Q: What does r2SCAN+U give for Lu3Ni2TaO9 (space group Pna21)?
A: The net magnetic moment is 0.00 μB per atom.

Q: What does r2SCAN+rVV10 give for CoI2 (space group Pmc21)?
A: The net magnetic moment is 0.00 μB per atom.

Q: What does r2SCAN+rVV10 give for Ba2ZrTiS6 (space group P3m1)?
A: The net magnetic moment is 0.00 μB per atom.

Task: estimate the DFT-PBE result for Cu2OCl2 (space group I41/amd).
Answer: net magnetic moment 0.00 μB per atom

Q: What does DFT-PBE give for NaLa2MnO6 (space group P21/c)?
A: The net magnetic moment is 0.20 μB per atom.

Task: estimate the DFT-PBE result for CaZrNi2Sb2 (space group P-4m2).
Answer: net magnetic moment 0.00 μB per atom

Task: estimate the HSE06+D3 result for AgHgSI (space group Pmma).
Answer: net magnetic moment 0.00 μB per atom

Q: What does DFT-PBE give for Mg5Ni3Sb (space group C222)?
A: The net magnetic moment is 0.00 μB per atom.

Task: estimate the DFT-r2SCAN result for CoMnF6 (space group R-3).
Answer: net magnetic moment 0.00 μB per atom

Q: What does DFT-r2SCAN give for EuZnSbH (space group P4/nmm)?
A: The net magnetic moment is 1.73 μB per atom.

Q: What does r2SCAN+rVV10 give for GdBrF2 (space group R-3m)?
A: The net magnetic moment is 1.75 μB per atom.

Task: estimate the DFT-r2SCAN result for V2Ir6B (space group Fm-3m).
Answer: net magnetic moment 0.25 μB per atom

Task: estimate the DFT-PBE result for half-Heusler HoPtBi (remark: 4f moments left out).
Answer: net magnetic moment 0.00 μB per atom

Task: estimate the DFT-r2SCAN result for LiMnSi2O6 (space group C2/c).
Answer: net magnetic moment 0.00 μB per atom

Q: What does r2SCAN+U give for ScWO4 (space group P21) (remark: the magnetic order is undecided)?
A: The net magnetic moment is 0.17 μB per atom.

Task: estimate the DFT-PBE result for SrSeO3 (space group P213).
Answer: net magnetic moment 0.00 μB per atom

Q: What does r2SCAN+rVV10 give for ordered HfBr1.5Cl1.5 (space group Cm)?
A: The net magnetic moment is 0.00 μB per atom.

Q: What does DFT-PBE give for Tl2PdCl4 (space group P4/mmm)?
A: The net magnetic moment is 0.00 μB per atom.

Q: What does optB86b-vdW give for Na2AgBr3 (space group P4/nmm)?
A: The net magnetic moment is 0.00 μB per atom.

Task: estimate the r2SCANh result for (H3O)KSO4 (space group P21/c).
Answer: net magnetic moment 0.00 μB per atom

Task: estimate the DFT-PBE result for dolomite-type MgSn(BO3)2.
Answer: net magnetic moment 0.00 μB per atom

Q: What does r2SCAN+U give for K2Mn2Fe8TiO17 (space group R-3m)?
A: The net magnetic moment is 0.00 μB per atom.

Task: estimate the r2SCAN+U result for γ-Fe2WO6.
Answer: net magnetic moment 0.00 μB per atom

Task: estimate the r2SCAN+rVV10 result for NbI2BrCl (space group Pmmm).
Answer: net magnetic moment 0.00 μB per atom

Task: estimate the DFT-r2SCAN result for UAu2 (space group P6/mmm).
Answer: net magnetic moment 0.00 μB per atom

Task: estimate the DFT-r2SCAN result for CaRu3B2 (space group P6/mmm).
Answer: net magnetic moment 0.28 μB per atom

Task: estimate the HSEsol result for tetragonal TmAgTe2 (remark: 4f moments left out).
Answer: net magnetic moment 0.00 μB per atom

Task: estimate the DFT-r2SCAN result for NbZn (space group P4/nmm).
Answer: net magnetic moment 0.00 μB per atom

Q: What does r2SCAN+U give for BaNiO2 (space group Ima2)?
A: The net magnetic moment is 0.00 μB per atom.

Q: What does DFT-r2SCAN give for H3PO4 (space group R3)?
A: The net magnetic moment is 0.00 μB per atom.

Task: estimate the DFT-r2SCAN result for CaBeB2C (space group Pnma).
Answer: net magnetic moment 0.00 μB per atom

Q: What does r2SCAN+U give for Sr2HfTiO6 (space group P21/c)?
A: The net magnetic moment is 0.00 μB per atom.